{"formula": "hydroxylated α-Al2O3(0001) with a bridging OH density of 15.3 nm⁻²", "case": "band of the antisymmetric C-H stretch of CH3 bonded to Al (10 modes per cell) at the reacting site after the step O-SiMe3* + Al2Me6 → O-Al2Me5* + SiMe4 (earlier: SiMe3(NMe2) binds at O-H and loses NMe2 as HNMe2), 1.4 nm² cell", "xc": "rev-vdW-DF2", "remark": "such values missed their lab check in r2SCAN+rVV10; the product may have lower forms", "intensity-weighted average harmonic wavenumber [cm-1]": 2978}
{"formula": "hydroxylated hexagonal La2O3(0001) surface with 10.0 OH/nm²", "case": "band of the bend of OH bonded to three La (the 3rd highest in wavenumber of 3 such; 2 modes per cell) at the reacting site before the step O-HfCl3* + H2O → O-HfCl2(OH)* + HCl (earlier: HfCl4 binds at O-H and loses Cl as HCl), 1.2 nm² cell", "xc": "GGA-PBEsol", "remark": "such values missed their lab check in r2SCAN+rVV10; one of several forms of this termination; less sure, as it couples to atoms that were held", "intensity-weighted average harmonic wavenumber [cm-1]": 614}
{"formula": "α-cristobalite SiO2(101) slab bearing 4.9 single silanols (≡Si-OH) per square nanometer of surface", "case": "band of the symmetric C-H stretch of CH3 bonded to Si (3 modes per cell) at the reacting site before the step O-SiMe3* + ZrCl4 → O-ZrCl3* + SiMe3Cl (earlier: SiMe3(NMe2) binds at O-H and loses NMe2 as HNMe2), 1.6 nm² cell", "xc": "rev-vdW-DF2", "remark": "such values missed their lab check in r2SCAN+rVV10", "intensity-weighted average harmonic wavenumber [cm-1]": 2931}
{"formula": "Si0.5Ge0.5(100) with OH at each dimer's Si site and H at its Ge site, arranged on alternate sides of the dimer row", "case": "band of the Si-O stretch of OH bonded to Si (mixed with the bend of OH bonded to Si; motion of the slab's own bonds; the lower in wavenumber of 2 such; 2 modes per cell) at the reacting site before the step O-H* + Hf(NMe2)4 → O-Hf(NMe2)3* + HNMe2, 1.2 nm² cell", "xc": "rev-vdW-DF2", "remark": "one random arrangement of the alloy", "intensity-weighted average harmonic wavenumber [cm-1]": 771}
{"formula": "tungstenite (WS2)", "sg": "P63/mmc, #194", "case": "N_{S}, 2H polytype, at the measured lattice, charge 0, C3v symmetry, local vibrational mode: the 2nd highest of 3, 2-fold degenerate", "xc": "GGA-PBEsol", "vibrational frequency in the harmonic approximation [cm-1]": 592}
{"formula": "rhombohedral AlLaO3", "sg": "R-3c, #167", "case": "Si_{Al}–N_{O} pair, charge 0, C1 symmetry, local vibrational mode: the only one, mainly a stretch of Si-N", "xc": "RPBE at r2SCAN's lattice", "remark": "its lab check passed, but had no case like this", "vibrational frequency in the harmonic approximation [cm-1]": 854}
{"formula": "β-Si3N4(0001) with 6.0 NH2/nm² and 6.0 NH/nm²", "case": "band of the N-H stretch of hydrogen-bonded NH bonded to two Si (one mode per cell) at the reacting site after the step N-H* + HfBr4 → N-HfBr3* + HBr, 1.5 nm² cell", "xc": "r2SCAN+rVV10", "remark": "such values missed their lab check in r2SCAN+rVV10; the product may have lower forms", "vibrational frequency in the harmonic approximation [cm-1]": 3105, "harmonic band position after H → D exchange [cm-1]": 2272}
{"formula": "bare AlN(10-10) surface with no adsorbates", "case": "band of the symmetric N-C stretch of CH3 bonded to N (the lower in wavenumber of 2 such; one mode per cell) at the reacting site after the step Hf(NMe2)4 → Hf(NMe2)3* + NMe2*, 0.9 nm² cell", "xc": "GGA-PBEsol", "remark": "the product may have lower forms", "vibrational frequency in the harmonic approximation [cm-1]": 902}